1. wurtzite GaN with Fe on 8.33% of the cation sites, stress-free, one quasi-random Ga44Fe4N48 cell: HSE06 (remark: this method missed its lab check) calculated E_gap (counting any defect levels) 2.9 eV
2. a 5-layer stack of WSe2 in AbA BcB CaC AbA BcB stacking, sites lettered from the bottom, anions in capitals: HSE06 on r2SCAN+rVV10 geometries (remark: not checked against measurements) calculated E_gap 1.6 eV
3. tetragonal (P42/nmc) ZrO2 with Y on 6.25% of the cation sites, Gd on 6.25% of the cation sites and compensating vacancies on 3.12% of the O sites, stress-free, one quasi-random Zr28Y2Gd2O62 cell: HSE06 (remark: not checked against measurements; the tetragonal cell is distorted, and is tetragonal only on average; 4f levels left out) calculated E_gap (counting any defect levels) 5.6 eV
4. monoclinic ZrO2, space group P21/c, in-plane lattice fixed to the polar phase's (001) plane at +3% biaxial strain, most stable orientation of this phase: HSE06 on r2SCAN+rVV10 geometries (remark: not checked against measurements) calculated E_gap 5.2 eV
5. a parallel bilayer of H-MoTe2 in AbA BcB stacking, under a vertical pressure of 4 GPa, sites lettered from the bottom, anions in capitals: HSE06 on r2SCAN+rVV10 geometries (remark: not checked against measurements) calculated E_gap 1.0 eV
6. wurtzite Al0.67Sc0.33N doped with 2.08% B on the cation sites, stress-free, Al31Sc16BN48 SQS supercell, one configuration: HSE06 (remark: this method missed its lab check) calculated E_gap (counting any defect levels) 4.1 eV
7. polar orthorhombic (Pca21) Hf0.5Zr0.5O2 with Mg on 3.12% of the cation sites and compensating vacancies on 1.56% of the O sites, (111) film at -2% biaxial strain, one quasi-random Zr16Hf15MgO63 cell: HSE06 on r2SCAN+rVV10 geometries (remark: not checked against measurements) calculated E_gap (counting any defect levels) 5.3 eV
8. In-substituted Al0.67Sc0.33N in the rocksalt structure (In cation-site fraction 4.17%), stress-free, Al30Sc16In2N48 SQS supercell, one configuration: PBEsol (remark: the same calculation in HSE06 missed its lab check) calculated E_gap (counting any defect levels) 1.4 eV
9. Sc-substituted wurtzite GaN (25% of all cation sites) with substitution limited to every second c-plane cation layer, mechanically free, Ga36Sc12N48 cell, homogeneous polarity inversion along the layered hexagonal pathway: HSE06 on r2SCAN+rVV10 geometries calculated E_gap (at the transition state) 2.3 eV
10. antipolar orthorhombic (Pbca) Hf0.5Zr0.5O2 with La on 12.5% of the cation sites and F on 6.25% of the anion sites, stress-free, one quasi-random Hf14Zr14La4O60F4 cell: r2SCAN (remark: not checked against measurements) calculated E_gap (counting any defect levels) 4.3 eV
11. 180° wall between polar domains on the (11-20) plane of wurtzite CuI, armchair inversion domain boundary, -3% biaxial strain perpendicular to the c axis: HSE06 on r2SCAN+rVV10 geometries (remark: not checked against measurements; small changes of the gap are unreliable) calculated E_gap (of a single domain, on the supercell's k-mesh) 2.6 eV, calculated E_gap (with the walls, on the supercell's k-mesh) 2.5 eV, valence-band edge shift with respect to the single domain -0.04 eV, conduction band edge relative to a single domain's -0.12 eV
12. single SnSe2 sheet on a polar monolayer In2S3 substrate of the α-In2Se3 structure type, 1×1 overlayer on a 1×1 polar substrate strained to fit, tetrahedral side up, substrate P↑ (toward SnSe2): HSE06 on r2SCAN+rVV10 geometries (remark: not checked against measurements) calculated E_gap 0.9 eV
13. monoclinic P21/c Hf0.5Zr0.5O2 with uncompensated V_O on 1.56% of the O sites, Hf16Zr16O63 SQS supercell, one configuration, matched to the polar phase's (001) plane at -2% biaxial strain, own lowest-energy orientation: HSE06 on r2SCAN+rVV10 geometries (remark: not checked against measurements) calculated E_gap (counting any defect levels) 2.4 eV
14. polar o-phase (Pca21) HfO2 containing uncompensated O vacancies at a site concentration of 3.12%, fully relaxed Hf32O62 supercell: HSE06 (remark: not checked against measurements) calculated E_gap (counting any defect levels) 2.1 eV
15. polar orthorhombic (Pca21) ZrO2 with Ga on 6.25% of the cation sites and compensating vacancies on 1.56% of the O sites, (111) film at -1% biaxial strain, one quasi-random Zr30Ga2O63 cell: r2SCAN (remark: not checked against measurements; the polar phase is strongly distorted) calculated E_gap (counting any defect levels) 4.1 eV
16. WOF4 (I4, no. 79): rev-vdW-DF2 (remark: has imaginary modes; on a k-mesh that can miss the band edges) calculated E_gap 4.5 eV
17. antipolar orthorhombic (Pbca) ZrO2 with Gd on 3.12% of the cation sites and Nb on 3.12% of the cation sites, stress-free, one quasi-random Zr30GdNbO64 cell: HSE06 on r2SCAN+rVV10 geometries (remark: not checked against measurements; 4f levels left out) calculated E_gap (counting any defect levels) 4.7 eV
18. t-HfO2:Al (P42/nmc) with 12.5% Al on the cation sublattice and 3.12% charge-compensating V_O on the O sublattice, stress-free, Hf28Al4O62 SQS supercell, one configuration: r2SCAN (remark: not checked against measurements; the tetragonal cell is distorted, and is tetragonal only on average) calculated E_gap (counting any defect levels) 4.8 eV
19. monoclinic HfO2, space group P21/c, doped with boron (6.25% of cation sites) and containing 1.56% compensating oxygen vacancies, stress-free, Hf30B2O63 SQS supercell, one configuration: HSE06 (remark: not checked against measurements) calculated E_gap (counting any defect levels) 5.7 eV
20. monoclinic (P21/c) ZrO2 with Al on 6.25% of the cation sites, Y on 6.25% of the cation sites and compensating vacancies on 3.12% of the O sites, stress-free, one quasi-random Zr28Al2Y2O62 cell: HSE06 (remark: not checked against measurements) calculated E_gap (counting any defect levels) 5.2 eV
21. layered hexagonal (held flat) GaN, clamped to the wurtzite phase's (0001) plane at -2% biaxial strain: HSE06 on r2SCAN+rVV10 geometries (remark: this method missed its lab check) calculated E_gap 3.8 eV
22. monoclinic P21/c phase of Hf0.5Zr0.5O2 with 6.25 cat.% Y, a compensating O-vacancy site fraction of 1.56% and an uncompensated one of 1.56%, stress-free, Hf15Zr15Y2O62 SQS supercell, one configuration: HSE06 (remark: not checked against measurements; only r2SCAN+rVV10 found the lowest electronic state) calculated E_gap (counting any defect levels) 1.6 eV
23. t-HfO2:Sr (P42/nmc) with 9.38% Sr on the cation sublattice and 4.69% charge-compensating V_O on the O sublattice, stress-free, Hf29Sr3O61 SQS supercell, one configuration: HSE06 on r2SCAN+rVV10 geometries (remark: not checked against measurements; the tetragonal cell is distorted, and is tetragonal only on average) calculated E_gap (counting any defect levels) 5.9 eV
24. magnesium-doped Hf0.5Zr0.5O2 in the polar Pca2_1 phase, Mg on 3.12% of cation sites with compensating V_O on 1.56% of O sites, stress-free, Zr16Hf15MgO63 SQS supercell, one configuration: r2SCAN+rVV10 (remark: not checked against measurements) calculated E_gap (counting any defect levels) 4.1 eV
25. parallel bilayer of CdI2-type PbCl2 on InSe in AbbA CaB stacking, site order bottom to top, uppercase = anion, coherently strained layers: HSE06 on r2SCAN+rVV10 geometries (remark: not checked against measurements) calculated E_gap 2.1 eV
26. Ce-doped polar orthorhombic (Pca2_1) HfO2 with Ce on 12.5% of cation sites, the dopants filling adjacent cation planes normal to the polar phase's c axis in turn, zero stress, Hf28Ce4O64 supercell, homogeneous switching with the polar and spacer layers exchanging roles: HSE06 on r2SCAN+rVV10 geometries (remark: another path to the same state is lower) calculated E_gap (at the transition state) 4.0 eV
27. wurtzite AlN doped with 45.8% Sc on the cation sites, zero pressure, single Al26Sc22N48 SQS realization, uniform (no nucleation or domain walls) switching through the layered hexagonal structure: HSE06 on r2SCAN+rVV10 geometries calculated E_gap (at the transition state) 2.6 eV
28. Y-doped anatase TiO2 with 1 Y on the Ti sublattice and 1 H at interstitial sites per 16 f.u., cell relaxed to zero stress, most favorable configuration found, in space group Pm: PBEsol (remark: not checked against measurements) calculated E_gap 2.2 eV
29. monoclinic (P21/c) ZrO2 where Gd and Sc occupy 3.12% and 3.12% of the cation sites and compensating vacancies occupy 1.56% of the O sites, stress-free, Zr30GdScO63 SQS supercell, one configuration: r2SCAN (remark: not checked against measurements; 4f levels left out) calculated E_gap (counting any defect levels) 4.0 eV
30. rutile-phase TiO2, (110) epilayer, biaxial strain -3%, SG Imma: DD-PBE0 on r2SCAN+rVV10 geometries (remark: not checked against measurements; functionals give different space groups) calculated E_gap 3.2 eV
31. wurtzite ZnO doped with 50% Mg on the cation sites, (0001) film, +2% epitaxial strain, one Zn24Mg24O48 SQS supercell: HSE06 on r2SCAN+rVV10 geometries (remark: this method missed its lab check) calculated E_gap (counting any defect levels) 3.6 eV
32. monoclinic Hf0.5Zr0.5O2, space group P21/c, doped with beryllium (9.38% of cation sites) and containing 4.69% compensating oxygen vacancies, stress-free, Zr15Hf14Be3O61 SQS supercell, one configuration: HSE06 on r2SCAN+rVV10 geometries (remark: not checked against measurements) calculated E_gap (counting any defect levels) 5.1 eV